Cs2LiAlAs2 (space group Ibam) by HSE06+D3 => mean atomic volume 26.7 Å3/atom
TaNiPd (space group P4/nmm, #129) by the RPA on the rivals' mixture (on r2SCAN's orbitals) => RPA energy with respect to decomposition products 20 meV atom⁻¹
LaCdAsTe (space group P-3m1, #164) by G0W0 with spin-orbit coupling => calculated energy gap 0.66 eV
ZrAu (space group P4/nmm, #129), (101) surface plane by LDA => E_surf 2.14 J/m^2
CsCl-type RhBe by r²SCAN => RMS Fermi velocity v_F,rms 7.15 10⁵ m/s, intraband plasma frequency for a-axis polarisation 8.86 eV, plasma frequency along the b axis 8.86 eV, ω_p (E ∥ c) 8.86 eV
La3CuO (space group Cmcm, #63), (001) surface plane by r²SCAN => work function Φ 2.46 eV
Pb3Ir3O11 (space group Pn-3, #201) by r²SCAN => K_0 128 GPa
SrCa2GeS4 (space group Pm, #6) by r²SCAN => mean atomic volume 24.3 Å3/atom
anti-ThCr2Si2-type Gd2BiO2 by r²SCAN => density 8.85 g/cm^3, decomposition energy ΔE_d (compound minus competing phases) -93 meV atom⁻¹, E_coh per atom 6.07 eV atom⁻¹, DOS(E_F) 0.13 per eV per atom
Tl2WO4 (space group Fddd), (010) surface by r2SCAN+rVV10 => valence band maximum below the vacuum level 6.40 eV
TiNiAl2 (space group P4/mmm, #123) by r2SCAN+rVV10 => mean atomic volume 13.7 Å3/atom
Sc2MoSi2 (space group P4/mbm) by r²SCAN => formation energy per atom -0.69 eV atom⁻¹
Ca2MgTaO5F (space group Pc, #7) by r²SCAN => magnetization M 0.00 μB/atom
Ni2CuGe3 (space group P6_3/mcm, #193) by HSE06 => magnetization M 0.07 μB/atom
SrCa3Hf4O12 (space group R3, #146) by r2SCAN, an upper bound => potential well depth ΔE of the polar state 8.7 meV atom⁻¹, polarisation switching energy barrier E_b 8.7 meV atom⁻¹
Rb4Ta5W10N20 (space group Amm2, #38) by r2SCAN+rVV10 => mean atomic volume 11.9 Å3/atom